r²SCAN gives orthorhombic Cu2O3 in Cmmm an average vibrational frequency of the copper atoms of 252 cm^-1 and an average vibrational frequency of the oxygen atoms of 436 cm^-1.
r²SCAN predicts that monoclinic MgRuO4 in P21/c has an average vibrational frequency of the magnesium atoms of 311 cm^-1, an average vibrational frequency of the ruthenium atoms of 246 cm^-1 and an average vibrational frequency of the oxygen atoms of 445 cm^-1.
r2SCAN+U predicts that Mg2MnO4 in Cmmm has an average vibrational frequency of the magnesium atoms of 334 cm^-1, an average vibrational frequency of the manganese atoms of 357 cm^-1 and an average vibrational frequency of the oxygen atoms of 481 cm^-1.
r²SCAN gives rhombohedral BiZn2SbO6 in R3 an average vibrational frequency of the bismuth atoms of 100 cm^-1, an average vibrational frequency of the zinc atoms of 174 cm^-1, an average vibrational frequency of the antimony atoms of 233 cm^-1 and an average vibrational frequency of the oxygen atoms of 415 cm^-1.
r²SCAN predicts that monoclinic CsCr5S8 in C2/m has an average vibrational frequency of the cesium atoms of 68 cm^-1, an average vibrational frequency of the chromium atoms of 228 cm^-1 and an average vibrational frequency of the sulfur atoms of 264 cm^-1.
r²SCAN predicts that vysotskite (PdS) in P42/m has an average vibrational frequency of the palladium atoms of 153 cm^-1 and an average vibrational frequency of the sulfur atoms of 315 cm^-1.
r²SCAN predicts that antiperovskite Mn3SnN in Pm-3m has an average vibrational frequency of the manganese atoms of 181 cm^-1, an average vibrational frequency of the tin atoms of 126 cm^-1 and an average vibrational frequency of the nitrogen atoms of 446 cm^-1.
r2SCAN+rVV10 predicts that orthorhombic AuAlTe2 in Ibam has an average vibrational frequency of the gold atoms of 62 cm^-1, an average vibrational frequency of the aluminum atoms of 276 cm^-1 and an average vibrational frequency of the tellurium atoms of 113 cm^-1.
r²SCAN predicts that tetragonal PtTiO4 in I41md has an average vibrational frequency of the platinum atoms of 198 cm^-1, an average vibrational frequency of the titanium atoms of 272 cm^-1 and an average vibrational frequency of the oxygen atoms of 481 cm^-1.
r²SCAN gives monoclinic MnRhTiSe4 in Cm an average vibrational frequency of the manganese atoms of 134 cm^-1, an average vibrational frequency of the rhodium atoms of 143 cm^-1, an average vibrational frequency of the titanium atoms of 214 cm^-1 and an average vibrational frequency of the selenium atoms of 151 cm^-1.
r²SCAN gives CsK2PdF5 in P4/mbm an average vibrational frequency of the cesium atoms of 63 cm^-1, an average vibrational frequency of the potassium atoms of 134 cm^-1, an average vibrational frequency of the palladium atoms of 190 cm^-1 and an average vibrational frequency of the fluorine atoms of 247 cm^-1.
r2SCAN+U predicts that LiMnVF6 in P42nm has an average vibrational frequency of the lithium atoms of 302 cm^-1, an average vibrational frequency of the manganese atoms of 200 cm^-1, an average vibrational frequency of the vanadium atoms of 322 cm^-1 and an average vibrational frequency of the fluorine atoms of 283 cm^-1.